Relaxed structures from a DFT study of Zn on Hf's site near the interface of amorphous HfO2 on amorphous InGa3Zn2O8

They can include metastable forms and reference structures, such as a clean host or a free molecule. Learned potentials proposed many of the starting structures, and made any amorphous part.

A periodic cell (Ga60Hf79In20O320Zn41, charge +1, net moment 1 μB), relaxed in HSE06:
520
Lattice="11 11 0 -11 11 0 0 0 25.96" pbc="T T T"
O -4.683 8.403 0.028
O 6.193 8.363 0.07
Ga 0.956 4.856 0.163
Ga 0.91 15.875 0.155
O 0.625 1.312 0.373
O 0.593 12.338 0.405
Ga 1.77 9.545 0.523
Ga -9.188 9.368 0.56
O -6.636 11.01 0.646
O 0.841 7.977 0.662
O 3.622 9.844 0.703
O 4.516 5.085 0.836
O 4.562 16.789 0.767
O 0.456 19.132 0.826
O -0.634 5.885 0.944
O -7.543 8.474 0.914
O 4.33 6.361 0.984
Zn -6.174 12.936 0.985
Zn 4.793 13.267 1.031
In -1.336 13.478 1.029
O -0.717 16.864 0.957
In -1.19 2.443 1.101
O -3.244 9.929 1.351
O 7.657 10.025 1.353
Zn 7.303 11.932 1.631
O 1.843 16.542 1.639
O 1.9 5.469 1.739
O -3.729 5.897 1.722
Zn 7.02 7.831 1.696
Zn -3.735 11.816 1.68
Zn -3.866 7.984 1.795
In 9.732 9.819 1.803
O -3.913 16.723 1.8
In -1.231 9.908 1.891
O -9.934 10.378 1.957
O 0.924 10.382 1.983
Ga -6.502 9.773 2.064
Ga -9.557 12.261 2.109
Ga 1.338 12.312 2.143
O 3.193 12.929 2.059
Ga 0.586 6.803 2.197
O -7.806 12.996 2.171
O -4.656 13.511 2.218
O 6.322 13.675 2.171
Zn 5.775 15.689 2.17
Ga 0.534 17.795 2.234
Ga 4.443 9.722 2.326
O -2.071 18.768 2.283
O 0.614 2.977 2.373
O -1.833 7.818 2.368
O 0.662 14.063 2.386
Ga -2.004 5.68 2.534
O 9.349 11.884 2.483
Ga -2.107 16.67 2.506
In 3.487 17.757 2.457
O -1.956 3.783 2.592
O -1.704 11.979 2.575
O -1.952 14.778 2.61
Zn 2.598 3.772 2.72
Zn 2.569 14.834 2.678
Zn -5.075 15.349 2.773
O -5.763 8.064 2.866
O -5.213 10.997 2.927
O 5.661 11.083 2.885
In 3.375 6.667 2.984
O 5.058 8.066 3.031
O 1.753 7.964 3.083
O 1.753 18.869 3.101
O 4.195 15.827 3.351
O -0.295 5.821 3.54
O -7.629 10.176 3.478
O 4.168 4.785 3.569
O 3.276 10.238 3.63
O -0.408 16.882 3.557
Ga -9.454 9.664 3.721
Zn -6.889 12.002 3.705
Zn 4.005 12.076 3.712
Zn -3.131 13.667 3.72
Zn 7.702 13.9 3.663
Ga 0.061 4.021 3.825
Ga 1.443 9.719 3.812
Ga 0.061 15.093 3.831
O -0.702 20.64 3.912
O -0.701 9.707 4.045
O -9.806 11.752 4.095
O 1.16 11.804 4.101
O -2.723 6.07 4.305
Ga 6.749 10.737 4.329
O -2.823 17.137 4.283
Ga -4.228 10.623 4.387
In -1.887 7.973 4.525
In 10.103 11.776 4.512
O 1.817 15.266 4.544
In -1.854 18.96 4.456
O 1.776 3.963 4.64
O 7.192 8.994 4.595
In -0.916 11.806 4.63
Ga -5.527 7.884 4.701
O -3.863 8.877 4.676
Ga 5.652 8.009 4.794
O -4.397 14.712 4.796
O 3.462 17.827 4.849
O 8.002 12.001 4.9
O -0.843 2.957 5.036
O -0.825 14.003 5.048
O 6.637 14.624 5.045
O 3.049 6.585 5.099
O -3.006 11.901 5.054
Ga 3.394 15.988 5.146
O -7.239 13.105 5.206
O 3.697 13.076 5.25
Ga 3.271 4.765 5.33
Ga -3.724 5.224 5.548
Ga -3.76 16.249 5.526
O 1.554 9.243 5.629
O 1.586 20.232 5.552
O -5.055 6.453 5.694
O 5.851 6.453 5.668
O -5.309 11.196 5.774
O 5.824 11.191 5.862
In -9.049 12.44 5.937
In 1.947 12.328 6.035
Zn -5.761 13.928 6.072
Zn 5.121 13.979 6.141
Ga 2.729 18.95 6.074
Ga 2.672 7.951 6.194
O -6.459 8.638 6.307
O 4.521 8.633 6.266
O -1.296 18.96 6.449
O -1.267 7.929 6.493
O -0.215 0.347 6.55
O -0.105 11.406 6.63
Ga 7.374 12.024 6.722
Zn 0.03 20.352 6.697
Ga -0.556 3.43 6.791
Zn 0 9.361 6.786
Ga -0.475 14.492 6.798
O 4.083 15.556 6.821
O 4.152 4.438 6.908
Ga -3.834 11.719 6.887
Ga -6.36 10.338 7.012
Ga 4.714 10.335 7.036
O -3.053 16.188 7.228
O -0.437 16.257 7.211
O 1.069 2.696 7.315
O -3.024 5.182 7.27
O -0.428 5.174 7.282
O -8.009 11.067 7.318
O 1.176 13.806 7.26
Zn 5.613 7.145 7.419
Zn -5.343 7.204 7.399
O 3.029 11 7.356
O -4.585 13.292 7.478
O 6.325 13.293 7.528
O -1.886 2.369 7.597
Ga -1.844 6.601 7.629
Ga -1.866 17.635 7.593
O 8.294 10.76 7.745
O -1.696 13.485 7.748
O 2.057 18.424 7.692
O 2.018 7.447 7.817
O -2.55 10.706 7.771
O -3.593 7.628 8.225
O 7.377 7.629 8.188
Ga 9.876 11.686 8.169
Ga -1.076 11.773 8.223
O -5.009 10.553 8.253
Zn 0.928 16.916 8.291
Zn 0.916 5.893 8.359
O 5.787 10.386 8.498
O 0.434 20.799 8.648
In -3.311 3.592 8.67
O 0.444 9.79 8.707
In -3.259 14.587 8.65
Ga 4.216 4.634 8.824
Ga -3.488 9.388 8.834
Ga 7.433 9.399 8.814
Ga 4.199 15.666 8.76
O 4.539 6.63 8.913
O -6.45 6.665 8.882
Ga 2.226 10.338 8.897
Ga -8.793 10.368 8.85
Zn 1.759 2.637 9.041
Zn 1.779 13.674 9.014
Zn 5.465 12.516 9.144
Zn -5.546 12.597 9.141
O 3.783 13.868 9.14
O -0.798 6.886 9.243
O -7.219 13.839 9.19
O -0.796 17.905 9.212
Ga 2.869 18.414 9.414
Ga 2.858 7.379 9.511
O -7.466 9.219 9.458
O -4.956 15.615 9.542
O 6.011 15.638 9.514
O 2.386 5.435 9.637
O 3.471 9.173 9.594
O 2.379 16.468 9.584
O 1.954 11.793 9.946
Ga -0.255 8.689 10.048
O -9.045 11.768 9.969
O 9.888 11.976 10.01
Ga -0.268 19.702 10
O -2.045 9.303 10.141
O 8.937 9.315 10.083
O -1.102 11.975 10.077
O -3.832 13.045 10.054
O 7.16 13.051 10.081
In -4.675 6.636 10.159
In 6.329 6.631 10.189
O 6.419 8.841 10.446
O -4.603 8.901 10.391
O -2.158 4.167 10.454
O -2.136 15.169 10.453
O 1.351 7.809 10.643
O 1.398 18.88 10.579
Ga -1.464 5.867 10.707
Ga -6.186 9.847 10.742
Ga 4.859 9.868 10.701
O -6.179 11.647 10.674
O 4.823 11.682 10.731
O 1.121 14.154 10.748
Ga -1.442 16.875 10.679
O 1.103 3.134 10.766
Ga -2.715 11.939 11.014
Ga 8.299 11.939 11.003
Zn -10.535 11.443 11.113
Zn 0.504 11.448 11.138
O -2.855 17.866 11.149
O -2.881 6.873 11.158
In -7.665 12.959 11.21
In 3.331 12.997 11.189
Ga 1.835 4.772 11.44
Ga 1.851 15.808 11.395
Zn -3.751 14.49 11.537
Zn 7.245 14.473 11.57
O 3.534 3.985 11.706
O -0.038 5.316 11.708
Ga -3.078 8.823 11.662
Ga 7.952 8.819 11.652
O 3.546 15.024 11.67
O -0.012 16.338 11.675
O 0.073 20.588 11.828
O -5.881 6.668 11.852
O 5.081 6.667 11.853
O 0.108 9.602 11.859
In -0.714 14.139 12.016
In -0.72 3.139 12.054
O -3.356 10.691 12.194
O 7.702 10.685 12.199
O -6.515 9.315 12.417
O 4.541 9.37 12.409
Ga 4.715 5.054 12.523
Ga 1.143 8.027 12.518
O -2.643 13.103 12.487
O 8.372 13.097 12.494
Ga 4.734 16.058 12.52
Ga 1.145 19.036 12.479
O 0.007 1.276 12.81
O 2.109 6.301 12.841
O 0.014 12.302 12.823
O 2.117 17.331 12.806
O -8.154 11.929 12.926
O 2.836 11.965 12.916
O -4.781 15.111 12.949
O 6.218 15.102 12.982
Zn -5.293 8.015 13.211
Zn 5.709 8.039 13.195
O 1.274 3.708 13.341
O 7.612 8.241 13.34
O -3.4 8.255 13.349
O 1.303 14.734 13.323
O -0.404 7.402 13.417
O -0.401 18.408 13.388
Zn -0.593 10.429 13.467
Zn 10.39 10.409 13.462
Zn 3.464 10.231 13.633
Zn -7.559 10.198 13.665
O -1.293 4.193 13.823
O -1.273 15.191 13.791
Hf 0.251 5.514 13.889
Hf 0.259 16.525 13.855
Hf 1.581 1.924 14.104
O 2.122 8.613 14.058
Hf -3.579 11.794 14.085
Hf 7.431 11.798 14.104
Hf 1.589 12.964 14.099
O 2.098 19.615 14.057
O 4.308 5.241 14.366
O 4.299 16.252 14.359
Zn -2.065 7.497 14.528
Zn -2.08 18.459 14.518
Hf 3.184 6.917 14.719
O -2.062 10.682 14.717
O 8.938 10.675 14.738
O -5.254 13.011 14.693
O 5.748 13.024 14.728
Hf 3.175 17.928 14.707
O -6.08 7.933 14.975
O 4.928 7.934 14.966
Hf -5.252 15.004 15.019
O -10.462 10.774 15.052
O 0.529 10.78 15.069
Hf 5.718 15.013 15.059
O -4.868 10.601 15.263
O 6.133 10.619 15.278
O -2.512 13.129 15.325
O 8.497 13.122 15.35
O 1.661 5.674 15.38
O 1.664 16.678 15.354
O 3.306 10.592 15.522
O -7.945 13.443 15.474
O 3.051 13.458 15.505
O -3.691 5.048 15.611
O -0.925 5.942 15.627
O -7.705 10.577 15.55
O -3.663 16.049 15.559
O -0.919 16.944 15.591
O 0.439 2.159 15.767
Hf -1.876 4.092 15.817
O 0.43 13.18 15.763
Hf -1.861 15.084 15.789
O -3.03 7.91 16.146
Hf -1.05 11.845 16.106
Hf 9.96 11.835 16.126
Hf -6.384 11.978 16.104
Hf 4.604 11.991 16.123
Hf -9.441 9.447 16.17
Hf 1.579 9.451 16.152
O -3.051 18.875 16.152
Hf -4.829 8.849 16.435
Hf 6.165 8.856 16.431
O 2.714 7.682 16.595
O 2.705 18.674 16.599
O -0.002 8.11 16.718
O -0.007 19.091 16.705
O -5.573 14.933 16.997
O 5.396 14.926 17.044
O -0.04 15.122 17.045
Hf 1.85 2.991 17.139
O -0.051 4.086 17.053
Hf 0.673 6.192 17.095
Hf 0.68 17.188 17.069
Hf 1.829 13.983 17.164
O -5.509 7.163 17.549
O 5.48 7.183 17.54
O -0.924 10.393 17.52
O 10.129 10.359 17.505
O -5.031 12.178 17.599
O 5.929 12.195 17.638
O -2.565 4.23 17.727
O -2.55 15.292 17.695
Hf -1.865 19.482 17.735
Hf -4.153 5.59 17.819
Hf -1.864 8.484 17.755
Hf -4.142 16.637 17.774
O -1.473 1.772 17.921
O -6.06 9.687 17.922
O -3.522 9.663 17.921
O 4.944 9.696 17.934
O 7.492 9.69 17.897
O -8.864 10.074 17.913
O 2.149 10.117 17.874
O -7.475 12.854 17.853
O -1.468 12.859 17.873
O 3.479 12.865 17.902
O 2.171 4.825 18.007
O 2.168 15.826 18.018
Hf -7.302 8.063 18.43
Hf 3.668 8.073 18.434
O 1.098 1.799 18.555
O 1.026 12.795 18.585
O -2.759 6.813 18.671
O -2.76 17.854 18.683
Hf -5.694 13.83 18.759
Hf 5.257 13.825 18.826
Hf -0.938 3.591 18.905
O -0.253 5.716 18.911
Hf -0.947 14.676 18.893
O -0.248 16.785 18.907
O 1.641 7.482 18.967
O 1.667 18.514 18.986
Hf -4.58 10.919 19.218
Hf 6.357 10.905 19.216
Hf 10 11.33 19.3
Hf -8.336 11.508 19.288
Hf -0.92 11.459 19.252
Hf 2.641 11.489 19.337
O 6.067 15.743 19.439
O -4.939 15.778 19.369
O -0.874 8.38 19.55
O -0.865 19.478 19.55
O 3.832 6.467 19.669
O 3.833 17.432 19.671
O -4.077 13.089 19.788
O 6.877 13.079 19.836
Hf 1.764 5.594 19.927
Hf 1.775 16.633 19.927
O -6.365 11.907 19.966
O 4.593 11.92 20.013
O -7.738 9.391 20.09
O 3.216 9.411 20.071
O -2.62 10.804 20.116
O 0.764 10.759 20.147
O 8.274 10.774 20.145
O -10.243 10.785 20.186
O -2.155 15.545 20.247
O 0.72 3.861 20.332
O -2.142 4.468 20.276
O -6.823 14.414 20.342
O 0.711 14.933 20.329
Hf -1.531 6.46 20.439
O -1.123 2.016 20.465
Hf 0.948 8.74 20.507
O -1.166 13.118 20.481
O 4.177 14.431 20.458
Hf -1.554 17.516 20.456
Hf 1.001 19.772 20.481
O -4.835 9.735 20.931
O 6.074 9.706 20.934
Hf 4.764 5.287 21.103
O -8.622 12.559 21.127
O 2.325 12.615 21.162
Hf 4.733 16.322 21.184
O 0.416 6.747 21.26
O -2.922 7.669 21.322
Hf -3.339 14.22 21.282
Hf 7.58 14.253 21.301
O 0.406 17.837 21.271
O -2.985 18.656 21.338
Hf 0.572 2.236 21.517
Hf 0.536 13.348 21.561
O 2.672 5.551 21.724
Hf -2.855 9.613 21.802
Hf 7.98 9.595 21.837
O 2.645 16.632 21.763
Hf -6.609 9.045 21.858
Hf 4.33 8.975 21.859
O -0.702 9.48 21.913
Hf -6.745 12.954 21.912
O -4.346 15.86 21.928
O -0.895 20.538 21.945
O -4.379 4.892 21.999
O 5.285 7.114 22.028
O -5.693 7.176 22.008
Hf 4.186 12.987 22.018
O 2.279 8.392 22.109
O 2.272 19.477 22.159
O -1.871 5.689 22.474
O 4.18 10.933 22.535
O -6.734 10.951 22.513
O -4.723 13.098 22.485
O -1.857 16.703 22.475
O 6.2 13.103 22.57
O -6.728 14.891 22.759
O -2.319 2.801 22.947
Hf -3.739 6.675 22.948
O 4.216 14.967 22.903
O -2.3 13.855 22.985
Hf -3.784 17.591 22.97
O 0.475 3.417 23.122
Hf 1.699 6.722 23.089
Hf 1.618 17.822 23.077
O 0.375 11.991 23.22
O 0.483 14.514 23.166
O 0.371 0.894 23.257
O 7.168 8.609 23.545
O -3.767 8.701 23.485
O -2.286 10.728 23.5
O 8.447 10.78 23.538
Hf -0.278 10.15 23.733
Hf -0.536 21.182 23.733
Hf -1.3 4.366 23.854
O 0.338 8.178 23.9
O 4.232 8.904 23.921
Hf -1.355 15.408 23.938
O -6.691 8.931 24.008
O -7.826 12.71 23.982
O 0.243 19.264 23.963
O 3.169 12.677 24.06
O 3.154 6.245 24.385
Hf -3.872 13.139 24.396
Hf 7.14 13.242 24.423
O 3.103 17.398 24.423
O 0.348 5.767 24.489
O -5.194 6 24.474
Hf 3.864 10.75 24.52
O -5.16 16.76 24.481
O 0.327 16.84 24.531
Hf 4.162 4.428 24.603
Hf -7.038 10.878 24.556
Hf 1.287 2.145 24.658
O -2.469 6.635 24.743
O -4.857 11.265 24.669
Hf 1.274 13.163 24.672
Hf 4.135 15.548 24.748
O 1.752 10.38 24.847
O -2.509 17.389 24.769
O -2.979 3.986 24.999
Zn 4.801 7.42 24.983
O -8.98 10.327 25.007
Hf -3.434 9.932 25.141
O 5.841 11.299 25.06
Hf 7.327 9.859 25.226
O -2.862 14.775 25.238
O -5.546 13.931 25.334
O 2.356 3.786 25.447
Hf -0.721 7.38 25.38
Hf -6.341 7.497 25.366
O 5.448 14.102 25.405
Hf -0.861 18.363 25.397
O -0.298 3.521 25.54
O -1.298 9.417 25.549
O 2.366 14.821 25.476
O -1.547 20.375 25.51
O -0.268 14.516 25.552
Zn -3.753 5.548 25.8
O -2.753 12.184 25.892
O 8.244 12.394 25.895
Zn -3.857 16.296 25.882
